Q: What does PET-OMat-S (machine-learned potential) give for AgLiNa6S4 (space group C2/m)?
A: The bulk modulus B is 28 GPa.